Simulation summary

gaseous Ir(OOH)F5 by ωB97X-D3(BJ) (remark: spin-contaminated) → dipole moment 3.82 D
gaseous W(CH3S)Cl5 by ωB97X-D3(BJ) → dipole moment 3.36 D
gaseous Ru(CH2CHCHCH2)(C2H5)I(CO)2 by ωB97X-D3(BJ) → dipole moment 5.78 D
gaseous HgI2, from the crystal with space group I41/amd, Z = 8 per primitive cell by rev-vdW-DF2 → dipole moment 0.00 D, lowest harmonic wavenumber 49 cm-1
gaseous WH4F2 by ωB97X-D3(BJ) → dipole moment 0.80 D
gaseous Dy(C12H26N5)(C5H5)2 (C12H26N5 has SMILES CC(C)N=C(N=C(N(C)C)N(C)C)[N-]C(C)C), from the crystal with space group P-1, Z = 2 per primitive cell by rev-vdW-DF2 → dipole moment 6.23 D, mean Dy-N bond length 2.315 Å, mean Dy-C bond length 2.664 Å
gaseous AlC7H23N2Si2, the monomer of Al2(hmds)2(Me)2(NH2)2, from the crystal structure (P21/c, Z = 2, primitive cell), Ga-analogue packing assumed (hypothetical) by rev-vdW-DF2 → dipole moment 0.49 D, lowest harmonic wavenumber 28 cm-1
gaseous Nb(BCl2NC(CH3)3)(N(CH3)2)3Cl by ωB97X-D3(BJ) (remark: a species has a lower, rearranged form) → dipole moment 6.06 D
gaseous Ge(hmds)2, name: bis(bis(trimethylsilyl)amido)germanium by ωB97M-V without VV10//ωB97X-D3(BJ) → dipole moment 0.18 D
gaseous Ru(CH2CHCH2)(NH2NH)(cod), cod: 1,5-cyclooctadiene by ωB97X-D3(BJ) → dipole moment 2.43 D
gaseous CdBr2, from the R-3m polymorph, 1 formula unit per primitive cell by rev-vdW-DF2 → dipole moment 0.01 D, lowest harmonic wavenumber 61 cm-1
gaseous RhO(acac)(cod), acac: acetylacetonate, cod: 1,5-cyclooctadiene by ωB97X-D3(BJ) → dipole moment 3.78 D